DFT results

When the 121Sb Mössbauer parameters of TiSc3Sb4 (space group Cmmm) is calculated with r2SCAN meta-GGA, the ⟨δ⟩ relative to InSb is 1.28 mm/s.

When InPt2La4 (space group Pbam) is calculated with r2SCAN meta-GGA, the La–Pt nearest-neighbor distance is 2.90 Å and the La–In nearest-neighbor distance is 3.25 Å.

When MgCoBO4 (space group Pnma) is calculated with r²SCAN+U, the elastic shear modulus is 122 GPa, the Young's modulus is 301 GPa, the transverse contraction ratio is 0.24, the mass per unit volume is 4.35 g cm⁻³, the bulk modulus under hydrostatic loading is 186 GPa and the universal anisotropic index is 0.28.

We ran r²SCAN+U on CeAgNa2Br6 (space group C2) and found that its electric field gradient Vzz at Ag is -2.70 ×10²¹ V/m² and its EFG asymmetry (Ag) is 0.13.

We ran r2SCAN meta-GGA on Bi2IrRhHf2 (space group Pm) and found that its hole mass parallel to the c-axis is 0.46 m_0, its mh* normal to the bc plane is 0.47 m_0 and its mh* along b is 0.47 m_0.

We ran r²SCAN+rVV10 on MnSrBaTe3 (space group Cmcm) and found that its Mn–Te nearest-neighbor distance is 2.71 Å, its Sr–Te nearest-neighbor distance is 3.26 Å and its Ba–Te nearest-neighbor distance is 3.53 Å.

We ran r2SCAN meta-GGA on Ni2Hf2Si3 (space group Cmcm) and found that its electric field gradient Vzz at Ni is 2.42 ×10²¹ V/m², its EFG asymmetry (Ni) is 0.44, its magnitude of e²qQ/h at the Ni site is 9.47 MHz and its highest nuclear quadrupole resonance frequency of nickel is 4.89 MHz.

When Cs2NaRhBr6 (space group P-3m1) is calculated with r²SCAN+rVV10, the electric field gradient Vzz at Cs is 4.76 ×10²¹ V/m², the EFG asymmetry (Cs) is 0.00, the magnitude of e²qQ/h at the Cs site is 0.395 MHz, the highest nuclear quadrupole resonance frequency of cesium is 0.085 MHz, the electric field gradient Vzz at Na is -0.31 ×10²¹ V/m² and the EFG asymmetry (Na) is 0.00.

When CuYRaSe3 (space group Cmcm) is calculated with r²SCAN+rVV10, the occupation n_4d per Y atom is 1.9, the occupation n_3d per Cu atom is 9.8, the Cu 3d-band center vs. VBM (occupied states) is -1.78 eV, the occupation n_4p per Se atom is 5.0 and the Se 4p-band center vs. VBM (occupied states) is -2.70 eV.

When Rh4Sr3As4 (space group Pmmm) is calculated with r2SCAN meta-GGA, the (ρλ)_max (worst transport axis) is 38.7 ×10⁻¹⁶ Ω m².

We ran r2SCAN meta-GGA on the 99Ru Mössbauer spectrum of VRu2Pd (space group P4/mmm) and found that its Ru Mössbauer isomer shift with respect to ruthenium metal is -0.01 mm/s, its Ru quadrupole coupling constant is -0.08 mm/s, its electric field gradient Vzz at Ru is -1.00 ×10²¹ V/m² and its EFG asymmetry (Ru) is 0.00.

When Ga4AuSr2Ge3 (space group P-4m2) is calculated with r2SCAN meta-GGA, the ε2 at 0.5 eV excluding the intraband (Drude) term is 82, the ε2 at 0.75 eV excluding the intraband (Drude) term is 31, the ε2 at 1 eV excluding the intraband (Drude) term is 26, the ε2 at 1.25 eV excluding the intraband (Drude) term is 23, the ε2 at 1.5 eV excluding the intraband (Drude) term is 22 and the ε2 at 2 eV excluding the intraband (Drude) term is 26.

We ran r2SCAN meta-GGA on CoCaAs (space group P4/nmm) and found that its ΔEf is -0.7 eV per atom.

When Zn3LaAs3 (space group Pnma) is calculated with HSE06 hybrid DFT, the calculated band gap is 0.4 eV.

When ZnCu5Sc6 (space group Cmmm) is calculated with r2SCAN meta-GGA, the L* value is 67, the a* is 6, the colour coordinate b* is 5 and the chroma in the CIE L*a*b* colour space is 8.

We ran r2SCAN meta-GGA on Ga12Y4Ge (space group Im-3m) and found that its calculated band gap is 0.0 eV.

We ran r2SCAN meta-GGA on In3AuAg2Ca3 (space group P-62m) and found that its Au–In nearest-neighbor distance is 2.88 Å, its Ag–In nearest-neighbor distance is 2.95 Å and its Ca–Au nearest-neighbor distance is 3.14 Å.

We ran r²SCAN+U shifted to the HSE06 gap on cerium scandate (CeScO3) (space group Pnma) and found that its index of refraction for a-polarized light (589 nm) is 2.08, its nb(589 nm) is 2.06 and its refractive index at 589 nm for light polarized along c is 2.09.

When PdMnSrAs2 (space group I-4m2) is calculated with r2SCAN meta-GGA, the d ln μ/d ln V of the magnetic moment μ is 0.37 and the bulk modulus under hydrostatic loading is 57.8 GPa.

When Ce2CsCl6 (space group P-31m) is calculated with r²SCAN+U, the effective mass of electrons in the (001) plane is 5.9 m_0.

We ran r²SCAN+rVV10 on AcTl5S4 (space group C2/m) and found that its mean atomic volume is 30 Å^3/atom.

We ran r2SCAN meta-GGA on SrMgAg2Au4 (space group R-3m) and found that its Drude plasma energy ħΩ_p is 5.66 eV, its root-mean-square Fermi velocity is 8.84 ×10⁵ m/s, its bulk resistivity × electron mean free path is 14.3 ×10⁻¹⁶ Ω m², its lowest Drude plasma frequency is 4.40 eV, its ħω_p (max) is 6.19 eV and its electrical resistivity times electron mean free path (ρ·λ) for transport along the best axis is 12.3 ×10⁻¹⁶ Ω m².

We ran r2SCAN meta-GGA on Rh5In2As (space group Pbam) and found that its ε2 at 3 eV excluding the intraband (Drude) term is 11 and its ε2 at 5 eV excluding the intraband (Drude) term is 7.9.

We ran r2SCAN meta-GGA on PtNi3La2Sb4 (space group P-4m2) and found that its lanthanum 5d density of states at the Fermi energy per eV per lanthanum atom is 0.36, its lanthanum 4f density of states at the Fermi energy per eV per lanthanum atom is 0.085, its nickel 3d density of states at the Fermi energy per eV per nickel atom is 0.45, its platinum 5d density of states at the Fermi energy per eV per platinum atom is 0.28, its antimony 5s density of states at the Fermi energy per eV per antimony atom is 0.027 and its antimony 5p density of states at the Fermi energy per eV per antimony atom is 0.25.

When InCa2Si (space group Amm2) is calculated with r2SCAN meta-GGA, the mean atomic volume is 27 Å^3/atom.

When VLi4Br6F (space group Cm) is calculated with r²SCAN+U+rVV10, the hole effective mass at 25° from [101] is 4.1 m_0, the mh* along b is 12 m_0 and the hole effective mass at 9° from [10−1] is 16 m_0.

We ran r2SCAN meta-GGA on Al2ZrY (space group Pmmm) and found that its elastic stiffness C11 is 118 GPa, its elastic stiffness C12 is 72.8 GPa, its elastic stiffness C13 is 43.5 GPa, its elastic stiffness C22 is 115 GPa, its elastic stiffness C23 is 66.1 GPa and its elastic stiffness C33 is 129 GPa.

When Zn3Ba5 (space group P4/mmm) is calculated with r²SCAN+rVV10, the ΔEf is -0.1 eV per atom.

We ran r²SCAN+rVV10 on KNaSe3 (space group Cmc21) and found that its energy above the convex hull is 21 meV/atom, its cohesive energy of the solid is 2.89 eV per atom and its mass per unit volume is 3.67 g cm⁻³.

We ran r²SCAN+SOC on C12H10O4 (space group P-1) and found that its spin splitting of the valence band is 0.00 meV, its coefficient α of the SOC-induced valence-band spin splitting is 0.00 eV Å, its SOC-induced conduction-band spin splitting is 0.00 meV and its k-linear conduction-band spin-splitting coefficient is 0.00 eV Å.

We ran r²SCAN+rVV10 on CsThS3 (space group C2/m) and found that its electric field gradient Vzz at Cs is -11.4 ×10²¹ V/m², its EFG asymmetry (Cs) is 0.81, its magnitude of e²qQ/h at the Cs site is 0.947 MHz, its highest nuclear quadrupole resonance frequency of cesium is 0.189 MHz, its electric field gradient Vzz at Th is -13.3 ×10²¹ V/m² and its EFG asymmetry (Th) is 0.66.

When CuV2Sb3 (space group P-4m2) is calculated with r2SCAN meta-GGA, the ε2 at 3 eV excluding the intraband (Drude) term is 22 and the ε2 at 5 eV excluding the intraband (Drude) term is 12.